Calculated properties

crystal & symmetry & method & result \\
\hline
Ag4Sn intermetallic & I4/m & r²SCAN & number of 4d electrons per silver atom in filled states 9.8; Ag 4d-band center vs. EF (occupied states) -5.06 eV; number of 5s electrons per tin atom in filled states 1.6; Sn 5s-band center vs. EF (occupied states) -7.59 eV; number of 5p electrons per tin atom in filled states 3.3; Sn 5p-band center vs. EF (occupied states) -3.39 eV \\
In2NCl2 & C2/m & r2SCAN+rVV10 & number of 3p electrons per chlorine atom in filled states 5.4; band center ε_3p − E_VBM of occupied Cl states -3.61 eV \\
PdAsO4 & Pnc2 & r²SCAN & number of 2p electrons per oxygen atom in filled states 4.8; band center ε_2p − E_VBM of occupied O states -4.55 eV \\
Co2PtTe6 & P-31m & r2SCAN+rVV10 & number of 3d electrons per cobalt atom in filled states 8.0; Co 3d-band center vs. EF (occupied states) -1.64 eV; number of 5d electrons per platinum atom in filled states 8.9; Pt 5d-band center vs. EF (occupied states) -4.00 eV; number of 5s electrons per tellurium atom in filled states 1.9; Te 5s-band center vs. EF (occupied states) -11.59 eV \\
Ti5TaPt2 intermetallic & P-4m2 & r²SCAN & number of 3d electrons per titanium atom in filled states 2.9; Ti 3d-band center vs. EF (occupied states) -1.48 eV; number of 5d electrons per tantalum atom in filled states 4.2; Ta 5d-band center vs. EF (occupied states) -2.01 eV; number of 5d electrons per platinum atom in filled states 8.8; Pt 5d-band center vs. EF (occupied states) -4.23 eV \\
niobium chromium boride NbCrB2 & Amm2 & r²SCAN & number of 4d electrons per niobium atom in filled states 4.1; Nb 4d-band center vs. EF (occupied states) -3.62 eV; number of 3d electrons per chromium atom in filled states 5.1; Cr 3d-band center vs. EF (occupied states) -2.53 eV; number of 2p electrons per boron atom in filled states 2.5; B 2p-band center vs. EF (occupied states) -4.91 eV \\
barium gold silicide BaAu5Si2 & Pnma & r²SCAN & number of 5p electrons per barium atom in filled states 6.0; Ba 5p-band center vs. EF (occupied states) -13.85 eV; number of 5d electrons per gold atom in filled states 9.7; Au 5d-band center vs. EF (occupied states) -4.99 eV; number of 3p electrons per silicon atom in filled states 3.2; Si 3p-band center vs. EF (occupied states) -4.02 eV \\
Y4N2SeS2 & C2/m & r²SCAN & number of 4d electrons per yttrium atom in filled states 1.5; band center ε_4d − E_VBM of occupied Y states -2.21 eV; number of 2p electrons per nitrogen atom in filled states 4.1; band center ε_2p − E_VBM of occupied N states -1.35 eV; number of 4p electrons per selenium atom in filled states 4.7; band center ε_4p − E_VBM of occupied Se states -2.75 eV \\
RbAmPo2 & R-3m & r2SCAN+rVV10 & number of 6p electrons per polonium atom in filled states 4.6; Po 6p-band center vs. EF (occupied states) -1.58 eV \\
Cs2Np2PuTe6 & C2/m & r2SCAN+rVV10 & number of 5f electrons per plutonium atom in filled states 5.2; Pu 5f-band center vs. EF (occupied states) -1.42 eV; number of 5s electrons per tellurium atom in filled states 1.7; Te 5s-band center vs. EF (occupied states) -10.47 eV; number of 5p electrons per tellurium atom in filled states 4.5; Te 5p-band center vs. EF (occupied states) -1.99 eV \\
barium iridium arsenide BaIr4As12 & Im-3 & r²SCAN & number of 4p electrons per arsenic atom in filled states 3.4; As 4p-band center vs. EF (occupied states) -4.95 eV \\
inverse spinel CuFe2O4 & Imma & r2SCAN+U & number of 3d electrons per copper atom in filled states 9.2; band center ε_3d − E_VBM of occupied Cu states -3.57 eV; number of 3d electrons per iron atom in filled states 5.7; band center ε_3d − E_VBM of occupied Fe states -5.89 eV; number of 2p electrons per oxygen atom in filled states 5.2; band center ε_2p − E_VBM of occupied O states -3.36 eV \\
FePd4Ag2 intermetallic & R-3m & r²SCAN & number of 3d electrons per iron atom in filled states 6.5; Fe 3d-band center vs. EF (occupied states) -3.49 eV; number of 4d electrons per palladium atom in filled states 9.4; Pd 4d-band center vs. EF (occupied states) -2.58 eV; number of 4d electrons per silver atom in filled states 9.9; Ag 4d-band center vs. EF (occupied states) -4.54 eV \\
Y10PdCd3 & P63/mmc & r²SCAN & number of 4d electrons per yttrium atom in filled states 2.1; Y 4d-band center vs. EF (occupied states) -1.20 eV; number of 4d electrons per palladium atom in filled states 9.2; Pd 4d-band center vs. EF (occupied states) -4.04 eV; number of 4d electrons per cadmium atom in filled states 9.9; Cd 4d-band center vs. EF (occupied states) -8.79 eV \\
CrGe2F6 & C2/c & r2SCAN+U+rVV10 & number of 3d electrons per chromium atom in filled states 4.3; band center ε_3d − E_VBM of occupied Cr states -1.55 eV; number of 4s electrons per germanium atom in filled states 1.7; band center ε_4s − E_VBM of occupied Ge states -5.83 eV; number of 4p electrons per germanium atom in filled states 1.0; band center ε_4p − E_VBM of occupied Ge states -5.48 eV \\
TiV2Mo5 intermetallic & I4/mmm & r²SCAN & number of 3d electrons per titanium atom in filled states 2.9; Ti 3d-band center vs. EF (occupied states) -1.57 eV; number of 3d electrons per vanadium atom in filled states 3.8; V 3d-band center vs. EF (occupied states) -1.54 eV; number of 4d electrons per molybdenum atom in filled states 5.3; Mo 4d-band center vs. EF (occupied states) -2.22 eV \\
thallium barium iridium oxide Tl2BaIrO6 & Pmn21 & r²SCAN & number of 5d electrons per iridium atom in filled states 6.3; Ir 5d-band center vs. EF (occupied states) -4.10 eV; number of 2p electrons per oxygen atom in filled states 4.9; O 2p-band center vs. EF (occupied states) -3.61 eV \\
lithium plutonium oxide Li6Pu2O7 & P-1 & r2SCAN+U & number of 6d electrons per plutonium atom in filled states 1.5; band center ε_6d − E_VBM of occupied Pu states -3.43 eV; number of 5f electrons per plutonium atom in filled states 4.8; band center ε_5f − E_VBM of occupied Pu states -1.12 eV; number of 2p electrons per oxygen atom in filled states 5.0; band center ε_2p − E_VBM of occupied O states -2.60 eV \\
FeRu3Ir4 intermetallic & C2/m & r²SCAN & number of 3d electrons per iron atom in filled states 6.5; Fe 3d-band center vs. EF (occupied states) -3.35 eV; number of 4d electrons per ruthenium atom in filled states 7.2; Ru 4d-band center vs. EF (occupied states) -3.12 eV; number of 5d electrons per iridium atom in filled states 7.8; Ir 5d-band center vs. EF (occupied states) -3.86 eV \\
DyCo2In & Pmma & r²SCAN & number of 5p electrons per indium atom in filled states 2.4; In 5p-band center vs. EF (occupied states) -2.77 eV \\
rubidium praseodymium uranium selenide Rb2Pr2USe6 & C2/m & r2SCAN+rVV10 & number of 4p electrons per rubidium atom in filled states 6.0; band center ε_4p − E_VBM of occupied Rb states -11.04 eV; number of 5d electrons per praseodymium atom in filled states 1.8; number of 6d electrons per uranium atom in filled states 2.3; number of 5f electrons per uranium atom in filled states 2.9; band center ε_5f − E_VBM of occupied U states -0.59 eV \\
Pd2Pt3Ga8 intermetallic & Cmmm & r²SCAN & number of 4d electrons per palladium atom in filled states 9.2; Pd 4d-band center vs. EF (occupied states) -4.14 eV; number of 5d electrons per platinum atom in filled states 9.0; Pt 5d-band center vs. EF (occupied states) -4.13 eV; number of 4s electrons per gallium atom in filled states 1.1; Ga 4s-band center vs. EF (occupied states) -7.04 eV \\
C16H15NO5 & P21 & r2SCAN+rVV10 & number of 2p electrons per carbon atom in filled states 2.6; band center ε_2p − E_VBM of occupied C states -5.51 eV; number of 1s electrons per hydrogen atom in filled states 0.7; band center ε_1s − E_VBM of occupied H states -6.15 eV; number of 2p electrons per oxygen atom in filled states 4.3; band center ε_2p − E_VBM of occupied O states -4.88 eV \\
SrMgCu10 intermetallic & Pmmm & r²SCAN & number of 3d electrons per copper atom in filled states 9.8; Cu 3d-band center vs. EF (occupied states) -3.11 eV \\
potassium indium plutonium bromide K2InPuBr6 & P21/c & r2SCAN+U & number of 3p electrons per potassium atom in filled states 6.0; band center ε_3p − E_VBM of occupied K states -13.34 eV; number of 5s electrons per indium atom in filled states 1.9; band center ε_5s − E_VBM of occupied In states -2.49 eV; number of 5p electrons per indium atom in filled states 0.8; number of 6d electrons per plutonium atom in filled states 1.9 \\
Sc3Ti2NbN6 & C2/m & r²SCAN & number of 3d electrons per scandium atom in filled states 1.5; Sc 3d-band center vs. EF (occupied states) -4.20 eV; number of 3d electrons per titanium atom in filled states 2.4; Ti 3d-band center vs. EF (occupied states) -3.89 eV; number of 4d electrons per niobium atom in filled states 3.3; Nb 4d-band center vs. EF (occupied states) -4.32 eV \\
Hf2ZrMo intermetallic & P4/mmm & r²SCAN & number of 5d electrons per hafnium atom in filled states 3.0; Hf 5d-band center vs. EF (occupied states) -1.59 eV; number of 4d electrons per zirconium atom in filled states 3.1; Zr 4d-band center vs. EF (occupied states) -1.22 eV; number of 4d electrons per molybdenum atom in filled states 5.4; Mo 4d-band center vs. EF (occupied states) -1.62 eV \\
titanium palladium oxide Ti3PdO & I4/mcm & r²SCAN & number of 3d electrons per titanium atom in filled states 2.8; Ti 3d-band center vs. EF (occupied states) -1.88 eV; number of 4d electrons per palladium atom in filled states 9.2; Pd 4d-band center vs. EF (occupied states) -3.90 eV; number of 2p electrons per oxygen atom in filled states 4.9; O 2p-band center vs. EF (occupied states) -7.97 eV \\
Cu2MgSnTe4 & Pmn21 & r2SCAN+rVV10 & number of 3d electrons per copper atom in filled states 9.8; band center ε_3d − E_VBM of occupied Cu states -2.25 eV; number of 5s electrons per tin atom in filled states 1.4; band center ε_5s − E_VBM of occupied Sn states -8.40 eV; number of 5p electrons per tin atom in filled states 2.2; number of 5s electrons per tellurium atom in filled states 1.8 \\
La5YAg6 & Cmmm & r²SCAN & number of 5d electrons per lanthanum atom in filled states 2.3; La 5d-band center vs. EF (occupied states) -1.74 eV; number of 4f electrons per lanthanum atom in filled states 0.1; La 4f-band center vs. EF (occupied states) -1.52 eV; number of 4d electrons per yttrium atom in filled states 1.9; Y 4d-band center vs. EF (occupied states) -1.80 eV \\
BaMg4Ag4 intermetallic & I4/m & r²SCAN & number of 5p electrons per barium atom in filled states 6.0; Ba 5p-band center vs. EF (occupied states) -14.62 eV; number of 4d electrons per silver atom in filled states 9.9; Ag 4d-band center vs. EF (occupied states) -5.09 eV \\
nickel gold phosphide Ni3AuP8 & R-3 & r²SCAN & number of 3d electrons per nickel atom in filled states 8.7; Ni 3d-band center vs. EF (occupied states) -3.52 eV; number of 5d electrons per gold atom in filled states 9.1; Au 5d-band center vs. EF (occupied states) -6.65 eV; number of 3p electrons per phosphorus atom in filled states 3.5; P 3p-band center vs. EF (occupied states) -4.59 eV \\